Calculations on K3BiCl6 (Fm-3m, cubic) with MACE-MPA-0 (machine-learned potential) yield a formation energy of -1.66 eV per atom.

With DFT-PBEsol, we obtain for NaCsGeF6 (F-43m) a formation energy of -2.72 eV per atom.

With PET-OMAD-S (machine-learned potential), we obtain for PbHgSSe (P-6m2, hexagonal) (remark: doubtful: it includes the strain energy of another functional's geometry) a formation energy of -0.14 eV per atom.

With WC, we obtain for V3Te2Se (P-6m2) (remark: doubtful: it includes the strain energy of another functional's geometry) a formation energy of -0.11 eV per atom.

With SCAN, we obtain for manganese aluminium boride MAB phase (Cmmm, orthorhombic) (remark: doubtful: it includes the strain energy of another functional's geometry) a formation energy of -0.39 eV per atom.

With DFT-PBEsol, we obtain for RbCuAlN2 (P-4m2, tetragonal) a formation energy of -0.17 eV per atom.

With DFT-r2SCAN, we obtain for B6P (boron subphosphide) (R-3m, rhombohedral) a formation energy of -0.33 eV per atom. In experiments on it, the formation enthalpy is -129.7 kJ/mol (298 K, from white phosphorus; uncertainty up to 25 kcal/mol; assumed Debye temperature used, vapour equilibrium).

With DFT-PBE, we obtain for C40 vanadium disilicide (P6_422, hexagonal) a formation energy of -0.48 eV per atom. Experimentally, it has a formation enthalpy of -30 kcal/mol (298 K).